DFT results

When the bond-breaking step CH$_{3}$OH* → CH$_{2}$OH* + hydrogen adatom on ruthenium (10-15) with a preadsorbed CO density of 8.9 nm⁻² (A = 1.35 nm²) is calculated with rev-vdW-DF2 (remark: this method missed its lab check on clean surfaces' barriers; the barrier may be too high, as the path starts above the reactants' lowest state; the layer rearranges into a higher form than its reference, and a lower one may exist; the search may have missed a lower arrangement of the layer; any barrier to entering the layer is left out), the transition-state energy referenced to the vapor-phase reactant is -0.17 eV.

We ran RPBE//rev-vdW-DF2 on the reaction Ir(MeCp)(cod)* → Ir(MeCp)* + cod* on Ir(111) precovered with 7.4 O per nm² (1.61 nm² cell, cod: 1,5-cyclooctadiene) (remark: DFT didn't follow the whole path) and found that its transition-state energy referenced to the vapor-phase reactant is 2.27 eV.

We ran rev-vdW-DF2 on the reaction (CH3)3CNH2* → (CH3)3CNH* + H* on Mo(110) precovered with 1.7 C6H6 per nm² (1.75 nm² cell) (remark: this method missed its lab check on clean surfaces' barriers; any barrier to entering the layer is left out) and found that its transition-state energy referenced to the vapor-phase reactant is -0.43 eV.